HSE06-D3(BJ)//r2SCAN+rVV10 predicts that the reaction N-GaEt2* + N2H4 → N-GaEt(NHNH2)* + C2H6 (co-reactant's ligand exchange; following N-H* + GaEt3 → N-GaEt2* + C2H6; the grafted Ga is bonded to one N and one NH2 of the surface) on β-Si3N4(0001) terminated with 6.0 NH2 and 6.0 NH groups per nm² (lateral cell size 1.50 nm²) has a theoretical thin-slab Eg including surface states prior to reaction of 4.34 eV, an ε_HOMO of the starting slab relative to the vacuum level of -5.21 eV, an E_LUMO of the slab vs. vacuum (before the step) of -0.86 eV, a theoretical electronic gap of the thin slab model with its surface states following the reaction and release of any volatile product of 4.12 eV, a highest occupied orbital energy E_HOMO of the reacted slab (vacuum level at zero, any gaseous product desorbed) of -4.96 eV and an energy of the slab's lowest unoccupied state relative to the vacuum level after reaction and removal of any gas-phase product of -0.84 eV.

DFT-HSE06 predicts that P on Si's site next to S on O's site in α-quartz SiO2 (P3221) (charge 0, spin 1/2, about C1 symmetry, nucleus: P with 3 O at 1.59 to 1.63 Å and 1 S at 2.23 Å, part of the defect and with the most spin) (remark: this charge is never the stable one; the isotropic part lacks core polarization) has a ³¹P isotropic hyperfine interaction a_iso of 2753 MHz and an axial hyperfine parameter b of phosphorus-31 (with A∥ = a + 2b) of 112 MHz.

HSE06 ΔSCF on r2SCAN+rVV10 geometries predicts that a surface O atom (bonded to 3 In, and to Si of the adsorbate; 0.3 Å below the adsorbate-free surface's top heavy atom) beside the adsorbed product of the step O-H* + Si2Cl6 → O-Si(SiCl3)Cl2* + HCl (SiCl3 = trichlorosilyl) on (111) facet of In2O3 in the bixbyite structure, hydroxylated to 3.4 bridging OH per nm² (at a coverage of 0.56/nm²) (remark: its lab check passed, but had no case like this; the product may have lower forms) has an EB(O 1s) (adsorbate-free surface E_vac = 0, calibrated to one experimental line) of 535.16 eV and an O 1s BE shift from the substrate signal of 1.34 eV.

r2SCAN+rVV10 gives a single W adatom on monolayer h-BN under 3% of biaxial tension (remark: this method missed its lab check on metal adatoms; functionals disagree on its spin) an adatom adsorption energy E_ads (gas-phase atom as zero, negative if bound) of -0.393 eV.